Simulation summary

the conversion of HF and Si(OH)(SiH₃)₂(OSiH₃) to SiF(OH)(SiH₃)(OSiH₃) and SiH₄ in an aqueous medium (undissociated solutes at 1 mol L⁻¹ in pure water, no explicit solvent molecules) was studied in ωB97M-V/C-PCM//B3LYP-D4 (remark: checked against only a few measurements), where its Gibbs energy of reaction at 25 °C equals -165.1 kJ/mol.

Within ωB97M-V/SMD//B3LYP-D4, the conversion of H₂O and GaCl₂(AsH₂)(H₂O) to AsH₃ and GaCl₂(OH)(H₂O) in an aqueous medium (undissociated solutes at 1 mol L⁻¹ in pure water, no explicit solvent molecules) (remark: checked against only a few measurements) is found to have a Gibbs energy of reaction at 25 °C of 2.8 kJ/mol and an electronic energy of reaction of 22.3 kJ/mol.

the aqueous reaction H2O + Si(OH)3(CH2OH) → CH3OH + Si(OH)4 (undissociated molecules at 1 mol/L in pure water, no explicit solvent) was studied in LC-ωPBE-D3(BJ)/SMD//B3LYP-D4 (remark: checked against only a few measurements), where its Gibbs energy of reaction at 25 °C equals -114.7 kJ/mol.

Within ωB97M-V/C-PCM//B3LYP-D4, the aqueous reaction H2O + SiF(OH)(OSiH3)2 → HF + Si(OH)2(OSiH3)2 (undissociated molecules at 1 mol/L in pure water, no explicit solvent) (remark: checked against only a few measurements) is found to have a Gibbs energy of reaction at 25 °C of 28.4 kJ/mol.

the conversion of HF and Si(NH₂)(NHSiH₃)₃ to SiH₃(NH₂) and SiF(NH₂)(NHSiH₃)₂ in an aqueous medium (undissociated solutes at 1 mol L⁻¹ in pure water, no explicit solvent molecules) was studied in DLPNO-CCSD(T)/CBS//B3LYP-D4 plus ωB97M-V/SMD solvation (remark: checked against only a few measurements; the continuum hydrates HF too weakly), where its Gibbs energy of reaction at 25 °C equals -81.3 kJ/mol.

the conversion of Si(CH₃)₃(OCH₂CH₃) and H₂O to CH₃CH₂OH and Si(OH)(CH₃)₃ in an aqueous medium (undissociated solutes at 1 mol L⁻¹ in pure water, no explicit solvent molecules) was studied in r2SCAN-D4/SMD//B3LYP-D4 (remark: checked against only a few measurements), where its Gibbs energy of reaction at 25 °C equals -9.8 kJ/mol.

the aqueous reaction HCl + Hf(OH)3(OHf(OH)3) → HfCl(OH)3 + Hf(OH)4 (undissociated molecules at 1 mol/L in pure water, no explicit solvent) was studied in ωB97M-V/C-PCM//B3LYP-D4 (remark: checked against only a few measurements), where its Gibbs energy of reaction at 25 °C equals -39.4 kJ/mol.

Within ωB97M-V/C-PCM//B3LYP-D4, the reaction SiF₄ + H₃PO₄ → HF + SiF₃(OP(O)(OH)₂) in water (undissociated solutes at 1 mol L⁻¹ in pure water, no explicit solvent molecules) (remark: checked against only a few measurements) is found to have a Gibbs energy of reaction at 25 °C of 34.5 kJ/mol.

Within ωB97M-V/C-PCM//B3LYP-D4, the aqueous reaction H3PO4 + [Si(OH)3(OAl(OH)3)]⁻ → Si(OH)3(OP(O)(OH)2) + [Al(OH)4]⁻ (undissociated solutes at 1 mol L⁻¹ in pure water, no explicit solvent molecules) (remark: checked against only a few measurements) is found to have a Gibbs energy of reaction at 25 °C of 37.2 kJ/mol.

the conversion of HF and SiF₂(OH)(SiH₃) to SiF₃(OH) and SiH₄ in an aqueous medium (undissociated solutes at 1 mol L⁻¹ in pure water, no explicit solvent molecules) was studied in ωB97M-V/SMD//B3LYP-D4 (remark: checked against only a few measurements; the continuum hydrates HF too weakly), where its Gibbs energy of reaction at 25 °C equals -144.2 kJ/mol and its electronic energy of reaction equals -139.3 kJ/mol.

the conversion of SiF(OH)₂(CH₃) and H₂O to CH₄ and SiF(OH)₃ in an aqueous medium (undissociated solutes at 1 mol L⁻¹ in pure water, no explicit solvent molecules) was studied in r2SCAN-D4/SMD//B3LYP-D4 (remark: checked against only a few measurements), where its Gibbs energy of reaction at 25 °C equals -99.0 kJ/mol.

the aqueous reaction HF + H8Si4 (SMILES [SiH2]1[SiH2][SiH2][SiH2]1) → SiH2F(SiH2SiH2SiH3) (undissociated solutes at 1 mol L⁻¹ in pure water, no explicit solvent molecules) was studied in PBE0-D3(BJ)/SMD//B3LYP-D4 (remark: checked against only a few measurements; the continuum hydrates HF too weakly), where its Gibbs energy of reaction at 25 °C equals -109.4 kJ/mol.

the aqueous reaction H2O + H6O9Si3 (SMILES O[Si]1(O)O[Si](O)(O)O[Si](O)(O)O1) → Si(OH)3(OSi(OH)2(OSi(OH)3)) (undissociated solutes at 1 mol L⁻¹ in pure water, no explicit solvent molecules) was studied in DLPNO-CCSD(T)/CBS//B3LYP-D4 plus ωB97M-V/SMD solvation (remark: checked against only a few measurements), where its Gibbs energy of reaction at 25 °C equals 23.6 kJ/mol.

Within PBE0-D3(BJ)/SMD//B3LYP-D4, the aqueous reaction HOOCCOOH + Zn(OH)(OSn(OH)3)(H2O)2 → Zn(OH)(OC(O)(C(O)(OH)))(H2O)2 + Sn(OH)4 (undissociated solutes at 1 mol L⁻¹ in pure water, no explicit solvent molecules) (remark: checked against only a few measurements) is found to have a Gibbs energy of reaction at 25 °C of -75.3 kJ/mol.

the aqueous reaction H2O + H14OSi9 (SMILES O[Si]12[SiH2][SiH]3[SiH2][SiH]([SiH2][SiH]1[SiH2]3)[SiH2]2) → H16O2Si9 (SMILES O[Si]1(O)[SiH2][SiH]2[SiH2][SiH]([SiH3])[SiH2][SiH]1[SiH2]2) (undissociated solutes at 1 mol L⁻¹ in pure water, no explicit solvent molecules) was studied in LC-ωPBE-D3(BJ)/SMD//B3LYP-D4 (remark: checked against only a few measurements), where its Gibbs energy of reaction at 25 °C equals -62.3 kJ/mol.

Within r2SCAN-D4/SMD//B3LYP-D4, the aqueous reaction HF + Sn(OH)3(NHSn(OH)3) → Sn(OH)3(NH2) + SnF(OH)3 (undissociated molecules at 1 mol/L in pure water, no explicit solvent) (remark: checked against only a few measurements; the continuum hydrates HF too weakly) is found to have a Gibbs energy of reaction at 25 °C of -49.4 kJ/mol.

the solution reaction HF + Si(OH)₃(OP(O)(OH)₂) → H₃PO₄ + SiF(OH)₃ (solvent: water) (undissociated solutes at 1 mol L⁻¹ in pure water, no explicit solvent molecules) was studied in LC-ωPBE-D3(BJ)/SMD//B3LYP-D4 (remark: checked against only a few measurements; the continuum hydrates HF too weakly), where its Gibbs energy of reaction at 25 °C equals -38.6 kJ/mol.

the conversion of SiF₂(OH)(CH₃) and H₂O to CH₄ and SiF₂(OH)₂ in an aqueous medium (undissociated solutes at 1 mol L⁻¹ in pure water, no explicit solvent molecules) was studied in LC-ωPBE-D3(BJ)/SMD//B3LYP-D4 (remark: checked against only a few measurements), where its Gibbs energy of reaction at 25 °C equals -83.0 kJ/mol.

Within r2SCAN-D4/SMD//B3LYP-D4, the reaction between H₃PO₄ and Si(OH)(OSiH₃)₃ in aqueous solution giving Si(OH)(OSiH₃)₂(OP(O)(OH)₂) and SiH₃(OH) (undissociated solutes at 1 mol L⁻¹ in pure water, no explicit solvent molecules) (remark: checked against only a few measurements) is found to have a Gibbs energy of reaction at 25 °C of 9.6 kJ/mol.

Within ωB97M-V/SMD//B3LYP-D4, the aqueous reaction H2O + SiF(OH)2(CH2SiH3) → SiH3(CH3) + SiF(OH)3 (undissociated molecules at 1 mol/L in pure water, no explicit solvent) (remark: checked against only a few measurements) is found to have a Gibbs energy of reaction at 25 °C of -90.7 kJ/mol and an electronic energy of reaction of -76.7 kJ/mol.

the aqueous reaction HF + H9N3O2Si3 (SMILES O[Si]1(O)N[SiH2]N[SiH2]N1) → SiF(OH)2(NHSiH2NHSiH2NH2) (undissociated solutes at 1 mol L⁻¹ in pure water, no explicit solvent molecules) was studied in r2SCAN-D4/SMD//B3LYP-D4 (remark: checked against only a few measurements; the continuum hydrates HF too weakly), where its Gibbs energy of reaction at 25 °C equals -80.2 kJ/mol.

the aqueous reaction HF + Si(OH)(PH2)(SiH3)2 → SiF(OH)(PH2)(SiH3) + SiH4 (undissociated molecules at 1 mol/L in pure water, no explicit solvent) was studied in DLPNO-CCSD(T)/CBS//B3LYP-D4 plus ωB97M-V/SMD solvation (remark: checked against only a few measurements; the continuum hydrates HF too weakly), where its Gibbs energy of reaction at 25 °C equals -134.9 kJ/mol.

Within PBE0-D3(BJ)/SMD//B3LYP-D4, the conversion of HF and SiCl(OH)(OSiH₃)₂ to HCl and SiF(OH)(OSiH₃)₂ in an aqueous medium (undissociated solutes at 1 mol L⁻¹ in pure water, no explicit solvent molecules) (remark: checked against only a few measurements; the continuum hydrates HF too weakly) is found to have a Gibbs energy of reaction at 25 °C of -37.7 kJ/mol.

Within r2SCAN-D4/SMD//B3LYP-D4, the conversion of H₂O and Ge(OH)(SiH₃)₃ to Ge(OH)₂(SiH₃)₂ and SiH₄ in an aqueous medium (undissociated solutes at 1 mol L⁻¹ in pure water, no explicit solvent molecules) (remark: checked against only a few measurements) is found to have a Gibbs energy of reaction at 25 °C of -21.6 kJ/mol.

Within ωB97M-V/C-PCM//B3LYP-D4, the aqueous reaction H2O + SiH(GeH3)2(SiH3) → Si(OH)(GeH3)2(SiH3) + H2 (undissociated molecules at 1 mol/L in pure water, no explicit solvent) (remark: checked against only a few measurements) is found to have a Gibbs energy of reaction at 25 °C of -45.2 kJ/mol.

the conversion of HF and GeH(GeH₃)(SiH₃)₂ to GeHF(SiH₃)₂ and GeH₄ in an aqueous medium (undissociated solutes at 1 mol L⁻¹ in pure water, no explicit solvent molecules) was studied in r2SCAN-D4/SMD//B3LYP-D4 (remark: checked against only a few measurements; the continuum hydrates HF too weakly), where its Gibbs energy of reaction at 25 °C equals -9.9 kJ/mol.

Within LC-ωPBE-D3(BJ)/SMD//B3LYP-D4, the aqueous reaction Br2 + InCl2(AsH2)(H2O) → AsH2Br + InBrCl2(H2O) (undissociated molecules at 1 mol/L in pure water, no explicit solvent) (remark: checked against only a few measurements) is found to have a Gibbs energy of reaction at 25 °C of -194.2 kJ/mol.

the aqueous reaction CH3C(O)OOH + GeHF2(GeH3) → CH3COOH + GeF2(OH)(GeH3) (undissociated molecules at 1 mol/L in pure water, no explicit solvent) was studied in ωB97M-V/C-PCM//B3LYP-D4 (remark: checked against only a few measurements), where its Gibbs energy of reaction at 25 °C equals -381.7 kJ/mol.

Within ωB97M-V/C-PCM//B3LYP-D4, the aqueous process that converts H₂O₂ + Ga(OH)₂(OGaF(OH)(H₂O))(H₂O) to GaF(OH)(OOH)(H₂O) + Ga(OH)₃(H₂O) (undissociated solutes at 1 mol L⁻¹ in pure water, no explicit solvent molecules) (remark: checked against only a few measurements) is found to have a Gibbs energy of reaction at 25 °C of 56.7 kJ/mol.

the conversion of HF and GeH₂(GeH₃)₂ to GeH₂F(GeH₃) and GeH₄ in an aqueous medium (undissociated solutes at 1 mol L⁻¹ in pure water, no explicit solvent molecules) was studied in ωB97M-V/SMD//B3LYP-D4 (remark: checked against only a few measurements; the continuum hydrates HF too weakly), where its Gibbs energy of reaction at 25 °C equals -25.9 kJ/mol and its electronic energy of reaction equals -13.9 kJ/mol.

Within DLPNO-CCSD(T)/CBS//B3LYP-D4 plus ωB97M-V/SMD solvation, the conversion of H₂O₂ and SiH(OH)(GeH₃)₂ to H₂O and Si(OH)₂(GeH₃)₂ in an aqueous medium (undissociated solutes at 1 mol L⁻¹ in pure water, no explicit solvent molecules) (remark: checked against only a few measurements) is found to have a Gibbs energy of reaction at 25 °C of -444.0 kJ/mol.

Within LC-ωPBE-D3(BJ)/SMD//B3LYP-D4, the aqueous reaction CH3COOH + Si(OH)2(OSiH3)2 → Si(OH)2(OSiH3)(OC(O)(CH3)) + SiH3(OH) (undissociated molecules at 1 mol/L in pure water, no explicit solvent) (remark: checked against only a few measurements) is found to have a Gibbs energy of reaction at 25 °C of 30.6 kJ/mol.